reaction Ru(cyclo[C(C(CH3)2)CHCHC(CH3)CHCH])(chd)* → Ru(chd)* + cyclo[C(C(CH3)2)CHCHC(CH3)CHCH]* on Ru(10-11), chd: 1,3-cyclohexadiene by RPBE//rev-vdW-DF2 (remark: an adsorbate's ring lies on the surface, and has nearly left its metal; the saddle has no imaginary mode on a rigid slab; the barrier may be too low, as DFT didn't follow the whole path) -> forward activation barrier from the adsorbed reactant 0.56 eV
reaction Al(N(CH3)2)2(Cp)* → Al(N(CH3)2)2* + (Cp)* on Al/Cu-terminated θ-CuAl2(101) by optB88-vdW//rev-vdW-DF2 (remark: the same calculation in rev-vdW-DF2 missed its lab check; the surface itself rearranges; the saddle has no imaginary mode on a rigid slab) -> forward activation barrier from the adsorbed reactant 0.36 eV
loss of the cyclic CCH$_{2}$CH$_{2}$CHCHCH$_{2}$CH$_{2}$CH ligand from adsorbed Ir(cyclo-CCH$_{2}$CH$_{2}$CHCHCH$_{2}$CH$_{2}$CH) to the Ir(100) surface, leaving Ir* by rev-vdW-DF2 (remark: this method missed its lab check; a much lower path may exist; an earlier saddle may be higher; further bonds break past the saddle) -> forward activation barrier from the adsorbed reactant 1.18 eV
Al(hfac)(ads) → Al(ads) + hfac(ads) on Rh(100), hfac: hexafluoroacetylacetonate by optB88-vdW//rev-vdW-DF2 (remark: the same calculation in rev-vdW-DF2 missed its lab check; a lower path, on which other bonds change too, may exist) -> forward activation barrier from the adsorbed reactant 1.23 eV